{"compound": "B2 TiCo", "space_group": "Pm-3m", "method": "GGA-PBE", "remark": "doubtful", "density of states within about 0.2 eV of the Fermi level [states/eV per atom]": 1.418, "mean Fermi velocity [10⁵ m/s]": 3.116}
{"compound": "HfNbN2", "space_group": "P-6m2", "method": "GGA-PBEsol", "lattice constant a [Å]": 3.024, "lattice constant c [Å]": 5.499, "density [g/cm³]": 11.42, "mean distance to the nearest neighbour [Å]": 2.211}
{"compound": "Ga2Al2P3As", "space_group": "Cm", "system": "+0.5% uniaxial strain along [001]", "method": "GGA-PBE", "lattice constant a [Å]": 14.60, "lattice constant b [Å]": 3.918, "lattice constant c [Å]": 6.829, "density [g/cm³]": 3.474, "mean distance to the nearest neighbour [Å]": 2.397, "shortest distance from Ga to its first shell of neighbours [Å]": 2.398}
{"compound": "WTeSe6", "space_group": "R-3", "method": "PET-OMAD-S (machine-learned potential)", "shear modulus (Hill average) [GPa]": 17.68, "Young's modulus (Hill average) [GPa]": 47.14, "elastic constant C11 [GPa]": 56.16, "elastic constant C12 [GPa]": 32.70, "elastic constant C13 [GPa]": 44.34, "elastic constant C33 [GPa]": 91.48}
{"compound": "LiLaI4", "space_group": "Pmc21", "method": "DFT-LDA", "density [g/cm³]": 5.059, "mean distance to the nearest neighbour [Å]": 2.935, "lattice constant a [Å]": 4.526, "lattice constant b [Å]": 7.718, "lattice constant c [Å]": 12.28, "mean distance from the Li site to its 7 nearest neighbours [Å]": 3.122}
{"compound": "Na2H2SbCl", "space_group": "Pm", "method": "GGA-PBE", "formation energy [eV/atom]": -0.52}
{"compound": "CuSe", "space_group": "P42/mmc", "method": "r²SCAN", "lowest optical phonon at the zone centre (negative if imaginary) [cm⁻¹]": 110.4}
{"compound": "CaAl2HfO6", "space_group": "Imm2", "system": "at 6 GPa", "method": "HSE06@PBE", "calculated smallest direct gap [eV]": 6.058}
{"compound": "V2TlO4", "space_group": "Pnma", "method": "PBE+U", "formation energy [eV/atom]": -2.07}
{"compound": "ZrPtGe2", "space_group": "Pmn21", "system": "+3.6% biaxial strain in the (010) plane", "method": "PBE+SOC", "density of states within about 0.2 eV of the Fermi level [states/eV per atom]": 0.426}
{"compound": "InAgSi2O6", "space_group": "I-42m", "method": "MACE-MPA-0 (machine-learned potential)", "remark": "without LO-TO splitting", "highest zone-center phonon [cm-1]": 779}
{"compound": "HfRu2N3", "space_group": "P-3m1", "method": "PET-MAD-S 1.6 (machine-learned potential)", "lowest optical phonon at the zone centre (negative if imaginary) [cm⁻¹]": -167.0}
{"compound": "In2AlAs3", "space_group": "C2221", "method": "GGA-PBEsol", "volume [Å³/atom]": 26.2}
{"compound": "Ta2In3", "space_group": "P4/m", "method": "PET-OMat-S (machine-learned potential)", "volume [Å³/atom]": 20.4}
{"compound": "Sr4RhTaO8", "space_group": "C2/m", "system": "+4.5% shear strain between [100] and [010]", "method": "r²SCAN", "calculated smallest direct gap [eV]": 1.346}
{"compound": "WTe2", "space_group": "Pmn21", "system": "+2% uniaxial strain along [010], other dimensions held", "method": "PBE+D3(BJ)", "mean distance to the nearest neighbour [Å]": 2.749, "shortest distance from W to its first shell of neighbours [Å]": 2.712, "longest distance from W to its first shell of neighbours [Å]": 2.870}
{"compound": "Ga3Al3NP5", "space_group": "Cm", "method": "GFN1-xTB (tight binding)", "bulk modulus [GPa]": 71}
{"compound": "Mg7PbSe6Te2", "space_group": "Amm2", "method": "GGA-PBEsol", "longest distance from Se to its first shell of neighbours [Å]": 2.604}
{"compound": "BaCaZr2O6", "space_group": "Pm", "method": "GGA-PBEsol", "calculated smallest direct gap [eV]": 3.393}
{"compound": "gamma-Si3N4", "space_group": "Fd-3m", "method": "non-SCC DFTB (tight binding)", "energy relative to the I-43d structure [meV/atom]": 708.5}
{"compound": "TiZr3O8", "space_group": "I4/mmm", "system": "at 4 GPa", "method": "GGA-PBE", "volume [Å³/atom]": 10.6}
{"compound": "CuBiO2", "space_group": "P4mm", "method": "r²SCAN", "remark": "doubtful: it includes the strain energy of another functional's geometry", "formation energy [eV/atom]": -0.75}
{"compound": "HfTaO4", "space_group": "P21/c", "method": "GGA-PBE", "energy relative to the R-3m structure [meV/atom]": -136.1}
{"compound": "CoAl", "space_group": "P213", "system": "+1% uniaxial strain along [001]", "method": "GGA-PBEsol", "density [g/cm³]": 6.050, "mean distance to the nearest neighbour [Å]": 2.364, "shortest distance from Al to its first shell of neighbours [Å]": 2.364, "longest distance from Al to its first shell of neighbours [Å]": 2.833, "mean transverse strain [%]": -0.254, "observed": "unstrained CoAl (Pm-3m): density 6.04 g/cm³ (given as specific gravity)"}